| Compound | Space group | Functional | Remark | Magnetic moment [μB/atom] |
|---|---|---|---|---|
| rhombohedral CuI | R-3m | rev-vdW-DF2 | - | 0.00 |
| ScMnFe4 | F-43m | r²SCAN | - | 2.16 |
| Cu₁₇Ni₂CoZr₁₄ | No. 1 | r²SCAN | the magnetic order is undecided | 0.00 |
| YNi4P2 | P42/mnm | r²SCAN | - | 0.00 |
| ScCuCd | P-62m | GGA-PBEsol | - | 0.00 |
| Ca4SnSeS4 | I4/m | r²SCAN | - | 0.00 |
| HfPb2 | P6222 | r²SCAN | - | 0.00 |
| InRhLa₂ | No. 225 | r²SCAN+rVV10 | - | 0.00 |
| calcium cyanamide (CaCN₂) | No. 166 | r²SCAN | - | 0.00 |
| CrMgF₆ | No. 148 | r²SCAN+U | - | 0.25 |
| TaOI3 | C2/m | r²SCAN+rVV10 | - | 0.00 |
| LiAlGe2As4 | I-4 | r²SCAN+rVV10 | - | 0.00 |
| thorium monotelluride (ThTe) | No. 187 | r²SCAN | - | 0.00 |
| AuLi₂PS₄ | No. 82 | r²SCAN | - | 0.00 |
| Tl2Cu2ZrS4 | C2/m | r²SCAN | - | 0.00 |
| Zr₂ScSe₃ | No. 164 | r²SCAN | - | 0.00 |
| K5As4 | C2/m | r²SCAN | - | 0.00 |
| Sn₃Li₃AsP₂ | No. 157 | r²SCAN | - | 0.00 |
| Ba2Au3Zn | P-6m2 | GGA-PBE | - | 0.00 |
| rock-salt tin monophosphide | - | r²SCAN+rVV10 | - | 0.00 |
| ZnMgNBr | No. 24 | r²SCAN | - | 0.00 |
| ZnCs₂BrF₃ | No. 99 | r²SCAN+rVV10 | - | 0.00 |
| SnPtSr | No. 62 | r²SCAN+rVV10 | - | 0.00 |
| CaZnPF | P4/nmm | HSE | - | 0.00 |